Calculated properties

[r2SCAN] ScV6Sn4 (No. 166): plasma frequency ω_p = 2.30 eV, RMS Fermi velocity = 2.84 ×10⁵ m/s, interconnect figure of merit ρλ = 28.2 ×10⁻¹⁶ Ω m², lowest plasma frequency ω_p = 1.71 eV, max. plasma freq. = 2.54 eV, resistivity–mean free path product along the best axis = 23.8 ×10⁻¹⁶ Ω m²
[r2SCAN] LaCo2Si4 (No. 62): plasma frequency ω_p = 2.47 eV, RMS Fermi velocity = 3.40 ×10⁵ m/s, interconnect figure of merit ρλ = 29.7 ×10⁻¹⁶ Ω m², lowest plasma frequency ω_p = 1.32 eV, max. plasma freq. = 3.35 eV, resistivity–mean free path product along the best axis = 16.8 ×10⁻¹⁶ Ω m²